Relaxed structures from a DFT study of Sc on Al's site in GaAl7N8 (Cm)

They can include metastable forms and reference structures, such as a clean host or a free molecule. Learned potentials proposed many of the starting structures, and made any amorphous part.

A periodic cell (Al27Ga4N32Sc, charge -3, atomic moments summing to 0.5 μB), relaxed in r2SCAN with forces of up to 0.24 eV/Å left:
64
Lattice="-5.0094 -6.2314 -5.3961 5.0094 -6.2314 5.3961 -5.0098 -6.2314 5.3975" pbc="T T T"
Al -4.968 -7.802 -2.689
N -4.273 -9.307 -1.871
Al -2.409 -9.343 -1.784
N -4.407 -6.239 -1.796
Al -2.51 -6.241 -1.775
Al -2.464 -3.112 -1.774
Al -4.969 -12.407 -0.008
N -1.785 -9.344 -0.01
Al -4.979 -6.279 0
N -1.964 -6.235 0.017
Ga -0.036 -6.184 0.022
N -1.898 -3.101 0.033
Al 0.007 -3.104 0.02
Ga -5.055 -9.528 0.085
Sc -7.225 -10.727 0.806
Al -2.321 -10.915 0.922
N 0.504 -10.907 0.942
Al -2.44 -7.835 0.893
N -4.305 -7.746 0.905
Al -2.509 -4.681 0.892
N 0.629 -1.592 0.917
N 0.495 -7.672 1.032
N 0.596 -4.609 0.959
N -4.14 -11.126 1.064
Al -5.007 -7.855 2.626
N -6.901 -13.986 2.687
Al -5.02 -13.986 2.653
N -1.867 -14.005 2.662
Al -4.954 -10.893 2.715
Al 0.037 -10.905 2.707
N -1.904 -7.831 2.713
N -1.923 -4.672 2.681
N -1.844 -10.908 2.776
Al -0.024 -7.764 2.76
Al -0.007 -4.623 2.799
N -6.834 -10.926 2.913
N -4.543 -15.594 3.393
Al -2.619 -15.544 3.478
N -4.383 -6.262 3.512
N -4.363 -12.487 3.605
Al -2.474 -12.482 3.619
Al -2.494 -9.363 3.618
N -4.383 -9.341 3.637
N 0.646 -9.335 3.572
Al -2.49 -6.264 3.572
N 0.625 -6.216 3.607
Al 2.508 -6.232 3.599
N -2.814 -15.296 5.213
N -1.845 -6.413 5.309
Al -4.734 -15.522 5.365
N -1.882 -12.439 5.424
N -1.946 -9.382 5.42
Ga 0.003 -9.35 5.406
N 3.121 -6.261 5.358
Ga -4.957 -6.229 5.375
Al -2.609 -13.932 6.323
N 0.617 -10.959 6.277
Al -2.525 -10.91 6.32
Al -2.498 -7.812 6.299
N 0.633 -7.757 6.283
Al 2.517 -7.758 6.285
Al -0.023 -10.95 8.042
N -1.909 -14.014 8.099
N -1.904 -10.938 8.086

A periodic cell (Al27Ga4N32Sc, charge -1, atomic moments summing to 0.5 μB), relaxed in r2SCAN with forces of up to 0.23 eV/Å left:
64
Lattice="-5.0094 -6.2314 -5.3961 5.0094 -6.2314 5.3961 -5.0098 -6.2314 5.3975" pbc="T T T"
Al -5.014 -7.782 -2.698
N -4.383 -9.349 -1.855
Al -2.545 -6.234 -1.89
Al -2.489 -9.361 -1.807
N -4.469 -6.233 -1.77
N -6.943 -9.221 -0.075
Ga -0.021 -12.465 0.009
Ga -5.022 -9.328 -0.017
N -1.942 -9.343 -0.01
Al -0.031 -9.328 -0.015
N -1.987 -6.242 -0.027
Ga -0.038 -6.232 -0.018
N -1.907 -3.098 0.038
Al -0.005 -3.118 0.002
N -4.434 -10.942 0.923
Al -2.506 -10.895 0.911
N 0.428 -10.845 0.918
N -4.405 -7.754 0.93
Al -2.52 -7.792 0.878
N 0.603 -7.813 0.907
Al -2.509 -4.676 0.884
N 0.599 -4.648 0.911
N 0.575 -1.604 0.916
Sc -7.474 -11.036 0.976
N -1.892 -7.817 2.649
N -6.866 -14.069 2.732
Al -4.993 -14.025 2.705
N -1.897 -14.004 2.691
N -1.938 -10.891 2.724
Al -0.035 -10.909 2.713
Al -5.007 -7.79 2.706
Al 0.002 -7.798 2.684
N -1.901 -4.668 2.682
Al -0.002 -4.672 2.689
Al -4.955 -10.897 2.752
N -6.795 -10.853 2.926
Al -2.476 -6.261 3.537
N -4.409 -15.584 3.595
Al -2.509 -15.561 3.573
N -4.359 -12.478 3.569
Al -2.476 -12.464 3.617
N -4.39 -9.32 3.614
Al -2.502 -9.323 3.617
N 0.617 -9.346 3.567
Al 2.522 -9.318 3.646
N -4.382 -6.232 3.56
N 0.621 -6.233 3.554
Al 2.507 -6.229 3.577
N -1.784 -6.401 5.233
Al -0.01 -12.456 5.418
N -1.911 -12.429 5.422
N -1.973 -9.329 5.425
Ga -0.028 -9.338 5.411
Al 0.057 -6.27 5.357
N 3.022 -6.23 5.385
Al -2.512 -13.992 6.29
Al -2.516 -10.887 6.306
N 0.609 -10.93 6.324
N 0.637 -7.769 6.327
Al 2.515 -7.783 6.312
Al -2.529 -7.713 6.346
N -1.898 -14.014 8.096
N -1.892 -10.915 8.095
Al 0.007 -10.904 8.102

A periodic cell (Al27Ga4N32Sc), relaxed in r2SCAN with forces of up to 0.13 eV/Å left:
64
Lattice="-5.0094 -6.2314 -5.3961 5.0094 -6.2314 5.3961 -5.0098 -6.2314 5.3975" pbc="T T T"
Al -5.004 -7.831 -2.687
N -4.377 -9.374 -1.84
Al -2.486 -9.355 -1.809
Al -2.487 -6.267 -1.782
Al -2.457 -3.08 -1.778
N -4.364 -6.379 -1.715
N -6.954 -9.334 -0.014
Ga -5.009 -9.344 -0.011
N -1.902 -9.348 -0.004
Al -5 -6.267 0.035
N -1.945 -6.235 0.017
Ga -0.003 -6.229 0.011
N -1.889 -3.113 0.023
Al 0.008 -3.116 0.016
N 0.668 -10.871 0.751
Al -7.481 -10.908 0.866
N -4.426 -10.934 0.918
Al -2.537 -10.899 0.891
N -4.386 -7.785 0.944
Al -2.498 -7.799 0.911
N 0.612 -7.825 0.923
Al -2.502 -4.671 0.905
N 0.62 -4.643 0.924
N 0.613 -1.582 0.924
N -6.899 -14.03 2.694
Al -5.009 -14.013 2.696
N -1.896 -14.019 2.704
N -6.954 -10.909 2.704
Al -5.021 -10.908 2.705
N -2.026 -10.899 2.7
Sc 0.059 -10.902 2.703
Al -5.009 -7.791 2.702
N -1.895 -7.798 2.705
Al 0.005 -7.75 2.707
N -1.9 -4.669 2.699
Al -0.001 -4.671 2.697
N -4.378 -6.239 3.532
N -4.413 -15.567 3.562
Al -2.513 -15.576 3.585
N -4.413 -12.467 3.571
Al -2.52 -12.472 3.605
N -4.449 -9.343 3.609
Al -2.548 -9.336 3.6
N 0.683 -9.199 3.641
Al -2.487 -6.232 3.59
N 0.597 -6.203 3.594
Al 2.497 -6.224 3.586
Al -5.001 -15.561 5.353
N -1.903 -12.465 5.401
N -1.961 -9.345 5.395
Ga -0.007 -9.323 5.426
Ga -5.016 -6.246 5.355
N -1.89 -6.244 5.387
Al 0.01 -6.232 5.391
N 3.049 -6.227 5.391
Al -2.502 -14.021 6.302
Al -2.497 -10.908 6.302
N 0.612 -10.939 6.307
Al -2.503 -7.782 6.302
Al 2.51 -7.786 6.306
N 0.621 -7.738 6.332
N -1.888 -14.002 8.091
N -1.888 -10.91 8.093
Al 0.009 -10.907 8.09

A periodic cell (Al27Ga4N32Sc, charge +2), relaxed in r2SCAN with forces of up to 0.23 eV/Å left:
64
Lattice="-5.0094 -6.2314 -5.3961 5.0094 -6.2314 5.3961 -5.0098 -6.2314 5.3975" pbc="T T T"
Al -5.006 -7.841 -2.693
N -4.402 -9.387 -1.879
Al -2.527 -9.347 -1.892
Al -2.431 -6.362 -1.731
Al -2.404 -2.99 -1.727
N -4.316 -6.464 -1.64
N -2.112 -9.253 -0.082
Ga -4.939 -9.225 -0.062
N -6.927 -9.336 -0.006
Al -0.23 -9.278 0.029
N -1.882 -6.219 0.025
N -1.827 -3.118 0.031
Al -5.002 -6.251 0.077
Al -2.612 -10.891 0.721
Al -6.761 -10.916 0.881
N -4.593 -10.932 0.928
N 0.61 -7.862 0.929
Al -2.535 -7.732 0.915
Al -2.475 -4.667 0.911
N 0.642 -4.644 0.928
N 0.623 -1.547 0.93
N -4.398 -7.737 0.999
N -0.427 -10.865 1.152
N -1.683 -10.895 2.382
N -1.888 -14.071 2.689
N -6.861 -14.037 2.664
Al -4.977 -14.037 2.743
N -7.016 -10.912 2.742
Al -4.984 -7.769 2.748
N -1.891 -7.748 2.685
Al 0.002 -7.737 2.701
N -1.928 -4.668 2.712
Al -0.036 -4.676 2.681
Al -4.975 -10.908 2.798
Sc 0.577 -10.898 2.854
Al -2.395 -12.52 3.542
Al -2.429 -9.29 3.535
Al 2.46 -6.23 3.504
Al -2.539 -15.603 3.623
N -4.31 -12.448 3.559
N -4.353 -9.361 3.598
Al -2.503 -6.209 3.624
N 0.581 -6.194 3.554
N -4.453 -15.603 3.7
N 0.733 -9.105 3.722
N -4.41 -6.207 3.666
N -1.946 -9.36 5.346
Al 0.091 -6.339 5.347
N 2.851 -6.304 5.319
Ga -4.951 -12.46 5.418
N -1.89 -12.459 5.357
Al -4.942 -9.348 5.424
N -1.838 -6.268 5.381
Ga 4.794 -6.298 5.422
Ga -0.005 -9.34 5.472
Al -2.502 -14.035 6.285
Al -2.488 -10.912 6.276
N 0.633 -10.94 6.343
Al -2.487 -7.775 6.28
Al 2.48 -7.844 6.312
N 0.618 -7.788 6.388
N -1.855 -13.997 8.063
N -1.889 -10.908 8.066
Al -0.001 -10.907 8.133

A periodic cell (Al27Ga4N32Sc, charge -2), relaxed in r2SCAN with forces of up to 0.17 eV/Å left:
64
Lattice="-5.0094 -6.2314 -5.3961 5.0094 -6.2314 5.3961 -5.0098 -6.2314 5.3975" pbc="T T T"
Al -5.03 -7.697 -2.812
N -4.399 -9.331 -1.88
Al -2.515 -9.349 -1.828
Al -2.472 -6.276 -1.774
Al -2.488 -3.104 -1.799
N -4.312 -6.395 -1.649
N -1.91 -9.361 -0.009
N -6.894 -9.308 -0.04
Ga -4.977 -9.31 -0.043
Al -4.993 -6.271 0.049
N -1.936 -6.249 0.03
Ga -0.002 -6.238 0.002
N -1.902 -3.141 0.014
Ga -0.115 -12.47 0.348
Al -7.403 -10.885 0.854
N -4.447 -10.923 0.895
Al -2.542 -10.946 0.88
Al -2.506 -7.809 0.924
N 0.608 -7.804 0.912
Al -2.514 -4.691 0.918
N 0.615 -4.679 0.912
N 0.74 -1.784 0.891
N -4.384 -7.776 0.988
Sc 0.035 -11.039 2.563
N -1.951 -14.056 2.693
N -6.879 -14.035 2.697
Al -5.003 -14.026 2.68
N -6.917 -10.925 2.709
Al -4.997 -10.914 2.689
N -2.093 -10.889 2.698
N -1.921 -7.797 2.718
Al -0.016 -7.774 2.699
N -1.926 -4.685 2.71
Al -0.023 -4.651 2.683
Al -5.021 -7.773 2.759
N 0.551 -6.204 3.535
Al 2.449 -6.241 3.534
N -4.426 -15.565 3.553
Al -2.524 -15.589 3.591
N -4.414 -12.481 3.559
Al -2.515 -12.482 3.576
N -4.46 -9.359 3.598
Al -2.555 -9.348 3.6
N 0.669 -9.222 3.619
Al -2.542 -6.239 3.641
N -4.438 -6.242 3.661
Al -4.995 -15.533 5.339
N 2.839 -6.267 5.309
N -1.902 -12.476 5.388
Al -5.003 -9.398 5.39
N -1.919 -9.386 5.371
Ga 0.012 -9.371 5.391
N -1.851 -6.258 5.397
Al 0.055 -6.246 5.36
N -4.178 -16.92 6.116
Al -2.504 -14.04 6.284
Al -2.503 -10.914 6.286
Al -2.452 -7.825 6.285
N 0.59 -7.775 6.319
Al 2.476 -7.8 6.287
N 0.609 -10.96 6.35
N -1.903 -14.023 8.069
N -1.91 -10.912 8.078
Al -0.007 -10.938 8.147

A periodic cell (Al27Ga4N32Sc, charge -2, atomic moments summing to 1 μB), relaxed in r2SCAN with forces of up to 0.32 eV/Å left:
64
Lattice="-5.0094 -6.2314 -5.3961 5.0094 -6.2314 5.3961 -5.0098 -6.2314 5.3975" pbc="T T T"
Al -5.018 -7.75 -2.735
N -4.404 -9.365 -1.867
Al -2.538 -6.272 -1.868
Al -2.516 -9.351 -1.821
N -4.363 -6.471 -1.559
N -6.94 -9.358 -0.002
Ga -5.008 -9.336 -0.023
N -1.933 -9.342 -0.017
N -1.953 -6.239 -0.019
Ga -0.016 -6.233 -0.013
N -1.907 -3.13 0.023
Al -5.028 -6.282 0.1
Ga -0.031 -12.467 0.153
Al -7.509 -10.974 0.899
N -4.419 -10.937 0.9
Al -2.52 -10.916 0.905
Al -2.52 -7.791 0.899
N 0.6 -7.808 0.908
Al -2.522 -4.692 0.895
N 0.61 -4.672 0.917
N 0.628 -1.715 0.891
N -4.399 -7.801 1
Sc 0.182 -11.096 2.569
N -6.868 -14.06 2.7
N -1.929 -14.055 2.709
Al -4.998 -14.01 2.668
N -6.898 -10.866 2.73
Al -4.993 -10.903 2.694
N -2.031 -10.897 2.702
N -1.905 -7.795 2.69
Al -0.005 -7.788 2.699
N -1.917 -4.687 2.691
Al -0.017 -4.674 2.687
Al -5.015 -7.8 2.753
N -4.418 -15.549 3.533
Al -2.522 -15.599 3.603
N -4.396 -12.471 3.556
Al -2.487 -12.47 3.586
N -4.427 -9.358 3.612
Al -2.517 -9.349 3.6
Al 2.526 -9.317 3.618
N 0.669 -9.233 3.624
N -4.412 -6.251 3.6
Al -2.517 -6.244 3.6
N 0.588 -6.215 3.557
Al 2.483 -6.232 3.571
Al -5.035 -15.504 5.306
N -1.927 -12.474 5.419
Al -5.016 -9.4 5.39
N -1.957 -9.337 5.407
Ga -0.012 -9.346 5.399
N -1.849 -6.256 5.351
Al 0.031 -6.238 5.363
N 2.984 -6.244 5.361
N -4.3 -16.968 6
Al -2.514 -14.049 6.299
Al -2.507 -10.901 6.3
N 0.598 -10.947 6.345
Al 2.504 -7.793 6.307
Al -2.527 -7.737 6.326
N 0.619 -7.748 6.308
N -1.898 -14.009 8.09
N -1.9 -10.913 8.094
Al 0.001 -10.918 8.133

A periodic cell (Al27Ga4N32Sc, charge -1, atomic moments summing to 0.6 μB), relaxed in r2SCAN with forces of up to 0.23 eV/Å left:
64
Lattice="-5.0094 -6.2314 -5.3961 5.0094 -6.2314 5.3961 -5.0098 -6.2314 5.3975" pbc="T T T"
Al -5.026 -7.747 -2.743
N -4.396 -9.345 -1.871
Al -2.506 -9.352 -1.82
Al -2.471 -6.278 -1.773
Al -2.485 -3.105 -1.791
N -4.316 -6.406 -1.652
N -1.911 -9.357 -0.009
N -6.928 -9.325 -0.026
Ga -4.995 -9.326 -0.033
N -1.935 -6.245 0.03
Ga 0 -6.236 0.008
N -1.902 -3.132 0.017
Al 0.002 -3.144 0.004
Ga -0.051 -12.47 0.126
Al -4.996 -6.273 0.053
Al -7.446 -10.902 0.855
N -4.442 -10.935 0.897
Al -2.548 -10.921 0.887
Al -2.504 -7.808 0.919
N 0.611 -7.821 0.917
Al -2.511 -4.686 0.913
N 0.617 -4.661 0.92
N 0.663 -1.669 0.898
N -4.388 -7.788 0.973
Sc 0.031 -11.031 2.61
N -6.887 -14.038 2.691
Al -5.004 -14.023 2.681
N -1.932 -14.048 2.698
N -6.938 -10.925 2.701
Al -5.01 -10.915 2.693
N -2.085 -10.891 2.698
Al -5.02 -7.79 2.734
N -1.909 -7.799 2.712
Al -0.005 -7.778 2.705
N -1.914 -4.684 2.707
Al -0.012 -4.664 2.693
N -4.423 -15.569 3.553
Al -2.523 -15.59 3.588
N -4.417 -12.478 3.564
Al -2.519 -12.481 3.583
N -4.459 -9.357 3.606
Al -2.555 -9.343 3.601
N 0.664 -9.237 3.62
N -4.414 -6.249 3.601
Al -2.519 -6.243 3.611
N 0.579 -6.211 3.566
Al 2.478 -6.238 3.564
Al -5.002 -15.548 5.34
N -1.903 -12.473 5.393
N -1.947 -9.365 5.387
Ga -0.001 -9.353 5.4
N -1.876 -6.256 5.388
Al 0.019 -6.244 5.371
N 2.976 -6.245 5.355
N -4.263 -17.028 6.096
Al -2.503 -14.032 6.293
N 0.608 -10.95 6.335
Al -2.5 -10.915 6.293
Al -2.484 -7.804 6.294
N 0.608 -7.756 6.316
Al 2.495 -7.796 6.296
N -1.901 -14.021 8.082
N -1.902 -10.914 8.086
Al -0.002 -10.928 8.121

A periodic cell (Al27Ga4N32Sc, charge -1, atomic moments summing to 0.6 μB), relaxed in r2SCAN:
64
Lattice="-5.0094 -6.2314 -5.3961 5.0094 -6.2314 5.3961 -5.0098 -6.2314 5.3975" pbc="T T T"
Al -5 -7.796 -2.705
N -4.375 -9.357 -1.856
Al -2.48 -9.389 -1.828
Sc -2.32 -6.292 -1.753
N -4.491 -6.245 -1.793
Al -2.471 -3.093 -1.8
Ga -10.009 -12.452 -0.001
N -6.909 -12.46 0.007
Al -4.999 -12.466 0.016
N -6.946 -9.32 -0.007
Ga -5.001 -9.335 -0.021
N -1.917 -9.338 -0.002
Ga -0.04 -6.325 -0.043
Al -4.997 -6.226 0.011
N -1.9 -3.113 0.011
N -1.971 -6.187 0.279
Al -7.499 -10.878 0.888
N -4.368 -10.922 0.881
Al -2.483 -10.899 0.892
N 0.623 -10.856 0.911
N -4.396 -7.762 0.935
N 0.613 -4.672 0.903
N 0.608 -1.593 0.901
Al -2.501 -7.8 0.968
N 0.659 -7.839 0.97
Al -2.521 -4.619 0.989
N -6.873 -14.218 2.538
N -6.825 -10.774 2.627
N -1.891 -14.028 2.692
N -1.871 -10.885 2.674
Al 0.026 -10.904 2.699
Al -4.952 -10.85 2.655
Al -4.998 -7.777 2.713
N -1.88 -7.809 2.748
Al 0.016 -7.799 2.72
Al 0.009 -4.686 2.685
Al -5.013 -14.031 2.754
N -1.881 -4.639 2.758
N -4.33 -12.397 3.489
N -4.382 -15.602 3.602
Al -2.499 -15.558 3.61
Al -2.443 -12.447 3.583
Al -2.498 -9.365 3.586
N 0.645 -9.353 3.575
N -4.392 -9.324 3.599
N -4.366 -6.225 3.559
Al -2.471 -6.223 3.598
N 0.594 -6.236 3.608
Al 2.495 -6.24 3.603
Al -5.014 -15.527 5.382
N -1.896 -12.467 5.404
Al -5 -9.37 5.397
N -1.956 -9.389 5.359
Ga -0.009 -9.338 5.41
N 3.066 -6.23 5.395
Al -2.51 -7.827 6.237
Al -2.478 -14.011 6.32
Al -2.509 -10.926 6.299
N 0.597 -10.918 6.337
N 0.627 -7.755 6.329
Al 2.511 -7.785 6.304
N -1.88 -13.996 8.116
N -1.897 -10.953 8.101
Al -0.001 -10.904 8.108

A periodic cell (Al55Ga8N64Sc), relaxed in r2SCAN:
128
Lattice="-10.0192 -6.2314 0.0014 10.0192 -6.2314 -0.0014 -0.0004 -6.2314 10.7936" pbc="T T T"
N -1.899 -9.349 0.002
Al 0.005 -9.347 0.002
N -6.909 -6.232 0.007
Al -4.998 -6.231 0.001
N 3.105 -6.232 0.002
Al 5.01 -6.231 0
N 8.06 -6.232 -0.001
Ga 10.015 -6.231 0.001
N -1.899 -3.114 0.002
Al 0.005 -3.115 0.002
Al -2.51 -10.9 0.904
N 0.617 -10.872 0.924
Al 2.512 -10.88 0.876
Al -7.507 -7.814 0.877
N -4.377 -7.758 0.909
Al -2.491 -7.793 0.9
N 0.613 -7.822 0.927
Al 2.51 -7.782 0.907
N 5.618 -7.758 0.921
Al 7.51 -7.794 0.903
N -4.377 -4.704 0.909
Al -2.491 -4.671 0.9
Al 2.51 -4.681 0.907
N 5.618 -4.704 0.92
N 0.612 -4.64 0.927
N 0.617 -1.59 0.924
N 3.166 -10.769 2.62
N -6.853 -7.927 2.622
N -1.914 -10.892 2.694
Al -0.023 -10.892 2.696
Al 5.038 -10.87 2.679
Al -4.981 -7.825 2.68
N -1.909 -7.789 2.704
Al -0.006 -7.788 2.703
N 3.114 -7.758 2.7
Al 5.014 -7.781 2.703
N 8.106 -7.804 2.693
N -1.91 -4.675 2.704
Al -0.006 -4.675 2.703
N 3.114 -4.706 2.7
Al 5.014 -4.683 2.703
Al -0.023 -1.571 2.695
Al -2.475 -12.463 3.598
N 0.476 -12.463 3.603
Sc 2.554 -12.463 3.596
Al -7.495 -9.391 3.588
N -4.406 -9.36 3.606
Al -2.513 -9.35 3.599
N 0.624 -9.345 3.561
Al 2.525 -9.304 3.587
N 5.613 -9.335 3.605
Al 7.507 -9.345 3.598
N -4.435 -6.232 3.559
Al -2.514 -6.232 3.598
N 0.584 -6.231 3.6
Al 2.49 -6.232 3.597
N 5.644 -6.232 3.564
N 0.623 -3.119 3.561
Ga 0 -15.576 5.399
N -1.923 -12.463 5.414
Al -0.024 -12.462 5.416
Ga 5.03 -12.462 5.436
N -1.952 -9.351 5.398
N -6.917 -9.346 5.4
Al -5.006 -9.348 5.4
Ga 0 -9.348 5.399
N 3.102 -9.349 5.399
Al 5.013 -9.345 5.399
N 8.068 -9.344 5.397
N -1.914 -6.232 5.397
Al -0.004 -6.231 5.398
N 3.05 -6.231 5.396
Ga 5.008 -6.231 5.394
N 3.099 -12.463 5.557
Al -2.511 -14.02 6.309
N 0.614 -13.988 6.325
Al 2.508 -14.039 6.346
Al -7.513 -10.905 6.306
N -4.402 -10.872 6.324
Al -2.511 -10.906 6.309
N 0.613 -10.937 6.325
Al 2.508 -10.886 6.347
N 5.636 -10.861 6.328
Al 7.524 -10.902 6.307
N -4.383 -7.833 6.329
Al -2.495 -7.792 6.308
N 0.611 -7.754 6.322
Al 2.506 -7.79 6.304
N 5.617 -7.822 6.322
N 0.611 -4.708 6.322
Al -5.01 -14.022 8.1
N -1.9 -14.018 8.101
Al -0.001 -14.019 8.103
N 3.116 -14.037 8.123
Al -10.017 -10.908 8.103
N -6.911 -10.903 8.099
Al -5.01 -10.904 8.1
N -1.899 -10.909 8.101
Al -0.001 -10.906 8.102
N 3.116 -10.89 8.123
Al 5.013 -10.898 8.104
N 8.124 -10.91 8.099
Al -5.006 -7.796 8.105
N -1.896 -7.785 8.101
Al 0.002 -7.786 8.102
N 3.108 -7.792 8.098
Al -2.485 -15.58 8.996
N 0.589 -15.58 8.995
Al 2.492 -15.581 8.989
Al -7.497 -12.463 8.996
N -4.417 -12.463 8.993
Al -2.513 -12.463 8.991
N 0.628 -12.463 8.955
Al 2.526 -12.463 8.997
N 5.601 -12.463 8.993
Al 7.506 -12.463 8.99
N -4.379 -9.351 8.958
Al -2.485 -9.347 8.996
N 0.589 -9.345 8.995
Al 2.492 -9.345 8.989
N 5.64 -9.343 8.956
N 0.627 -6.231 8.96
N 3.052 -15.562 10.771
N -1.947 -12.463 10.789
Ga 0.004 -12.462 10.79
N 3.052 -9.364 10.771
Ga -5.015 -9.346 10.788
Ga 5.004 -9.348 10.786

A periodic cell (Al27Ga4N32Sc), relaxed in HSE06:
64
Lattice="-5.0094 -6.2314 -5.3961 5.0094 -6.2314 5.3961 -5.0098 -6.2314 5.3975" pbc="T T T"
Al -5.038 -7.798 -2.702
Al -2.483 -9.382 -1.808
N -4.383 -9.34 -1.837
N -4.532 -6.23 -1.797
Sc -2.456 -6.23 -1.803
N -6.914 -12.461 0.016
Al -5.006 -12.462 0.004
N -6.959 -9.321 -0.017
Ga -5.012 -9.339 -0.005
N -1.903 -9.34 0.003
Ga 0.02 -6.23 0.035
N -1.904 -3.12 0.003
N -1.912 -6.23 0.157
Al -7.509 -10.875 0.878
N -4.387 -10.93 0.902
Al -2.501 -10.901 0.893
N 0.61 -10.873 0.921
N -4.401 -7.757 0.928
N 0.62 -7.828 0.933
N 0.62 -4.632 0.933
N 0.61 -1.587 0.921
Al -2.502 -7.804 0.951
Al -2.502 -4.656 0.951
N -6.856 -14.149 2.625
N -6.856 -10.774 2.625
Al -4.98 -14.052 2.68
N -1.927 -14.027 2.69
Al -4.98 -10.872 2.68
N -1.927 -10.896 2.69
Al -0.028 -10.894 2.695
Al -5.007 -7.78 2.71
N -1.895 -7.803 2.734
Al 0.003 -7.793 2.709
N -1.895 -4.657 2.734
Al 0.002 -4.668 2.709
N -4.409 -15.589 3.604
Al -2.515 -15.571 3.598
N -4.432 -12.462 3.559
Al -2.499 -12.462 3.594
Al -2.516 -9.352 3.597
N 0.626 -9.352 3.559
N -4.41 -9.334 3.605
Al 2.526 -9.31 3.588
N -4.376 -6.23 3.566
Al -2.481 -6.23 3.606
N 0.588 -6.23 3.598
Al 2.493 -6.23 3.598
Al -5.005 -15.574 5.401
N -1.93 -12.462 5.406
Al -0.026 -12.461 5.413
N -1.95 -9.37 5.379
Ga -0.003 -9.353 5.391
Al -5.005 -9.349 5.401
Ga -5.008 -6.23 5.396
N 3.061 -6.23 5.394
Al -2.501 -14.015 6.311
Al -2.501 -10.908 6.311
N 0.609 -10.934 6.324
Al -2.499 -7.816 6.274
N 0.623 -7.762 6.298
Al 2.509 -7.79 6.289
N -1.896 -13.99 8.102
N -1.896 -10.933 8.102
Al 0.002 -10.912 8.106

A periodic cell (Al27Ga4N32Sc, charge -1, net moment 1 μB), relaxed in HSE06:
64
Lattice="-5.0094 -6.2314 -5.3961 5.0094 -6.2314 5.3961 -5.0098 -6.2314 5.3975" pbc="T T T"
Al -5.045 -7.783 -2.701
Sc -2.478 -6.229 -1.938
Al -7.521 -9.355 -1.783
Al -2.484 -9.385 -1.805
N -4.391 -9.338 -1.839
N -4.599 -6.228 -1.77
Ga -0.001 -12.46 0.005
N -6.98 -9.357 0.004
Ga -5.037 -9.35 -0.001
N -1.914 -9.338 0.002
Al -0.006 -9.334 -0.006
Ga -0.015 -6.229 0.02
N -1.914 -3.119 0.001
Al -0.006 -3.123 -0.006
N -1.938 -6.228 0.136
Al -7.541 -10.97 0.939
N -4.374 -10.932 0.895
Al -2.494 -10.895 0.897
N 0.566 -10.854 0.91
N -4.417 -7.762 0.931
Al -2.515 -7.791 0.928
N 0.611 -7.823 0.923
Al -2.515 -4.666 0.928
N 0.611 -4.634 0.923
N 0.566 -1.604 0.91
N -6.799 -14.212 2.635
N -6.799 -10.708 2.636
Al -4.958 -14.061 2.679
N -1.939 -14.034 2.7
Al -4.958 -10.859 2.679
N -1.939 -10.886 2.7
Al -0.035 -10.905 2.695
Al -5.012 -7.781 2.713
N -1.897 -7.807 2.712
Al -0.003 -7.793 2.698
N -1.897 -4.651 2.712
Al -0.003 -4.665 2.698
N -4.396 -15.599 3.608
N -4.421 -12.46 3.554
Al -2.489 -12.46 3.606
N 0.619 -9.35 3.557
N -4.396 -9.321 3.608
Al -2.511 -9.334 3.613
Al 2.525 -9.304 3.591
N -4.376 -6.229 3.564
Al -2.475 -6.229 3.579
N 0.598 -6.229 3.579
Al 2.493 -6.228 3.595
N -1.864 -6.229 5.341
N -1.948 -12.46 5.425
Al -0.041 -12.46 5.423
N -1.971 -9.332 5.401
Ga -0.028 -9.339 5.395
Al 0.016 -6.229 5.382
N 3.056 -6.229 5.394
Al -2.51 -14.032 6.312
Al -2.51 -10.889 6.312
N 0.593 -10.926 6.327
N 0.636 -7.757 6.291
Al 2.515 -7.793 6.293
Al -2.532 -7.719 6.335
N -1.9 -13.982 8.106
N -1.9 -10.938 8.106
Al -0.003 -10.908 8.109

A periodic cell (Al27Ga4N32Sc, charge +1, net moment 1 μB), relaxed in HSE06 with forces of up to 0.15 eV/Å left:
64
Lattice="-5.0094 -6.2314 -5.3961 5.0094 -6.2314 5.3961 -5.0098 -6.2314 5.3975" pbc="T T T"
Al -5.052 -7.788 -2.697
Al -2.522 -9.436 -1.759
N -4.398 -9.332 -1.832
Sc -2.419 -6.254 -1.814
N -4.485 -6.237 -1.799
N -6.919 -12.455 0.023
N -1.957 -12.453 0
Al -5.008 -12.448 0.002
Ga -0.007 -12.448 0.001
N -6.967 -9.322 -0.01
Ga -5.022 -9.33 0.011
N -1.91 -9.33 0.009
Al 0 -9.337 0.019
N -1.908 -3.112 0.004
Al -0.004 -3.115 0.002
N -1.922 -6.223 0.13
Ga 0.019 -6.223 0.052
Al -7.52 -10.871 0.885
N -4.388 -10.923 0.908
Al -2.501 -10.897 0.908
N 0.606 -10.867 0.925
N -4.401 -7.75 0.933
N 0.62 -7.821 0.935
Al -2.504 -4.649 0.943
N 0.621 -4.623 0.936
N 0.604 -1.581 0.927
Al -2.509 -7.794 0.958
N -6.82 -14.253 2.57
N -6.869 -10.793 2.645
Al -4.891 -14.041 2.685
N -1.943 -14.019 2.696
Al -4.984 -10.855 2.683
N -1.921 -10.896 2.699
Al -0.018 -10.896 2.702
Al -5.011 -7.775 2.713
N -1.898 -7.792 2.736
Al -0.001 -7.786 2.712
N -1.903 -4.652 2.73
Al -0.007 -4.667 2.708
N -4.416 -15.586 3.613
Al -2.507 -15.572 3.603
N -4.446 -12.451 3.566
Al -2.496 -12.45 3.604
N -4.408 -9.328 3.61
Al -2.516 -9.347 3.587
N 0.623 -9.346 3.56
Al 2.519 -9.311 3.594
N -4.382 -6.224 3.571
Al -2.486 -6.221 3.602
N 0.585 -6.222 3.601
Al 2.483 -6.238 3.602
N -1.926 -12.46 5.406
Al -0.018 -12.46 5.41
N -1.944 -9.375 5.378
Ga 0.005 -9.357 5.388
Al -2.528 -7.812 6.204
Al -2.5 -14.011 6.315
Al -2.501 -10.912 6.306
N 0.61 -10.933 6.325
N 0.618 -7.756 6.294
Al 2.517 -7.786 6.287
N -1.9 -13.989 8.107
N -1.893 -10.927 8.1
Al 0.009 -10.91 8.103
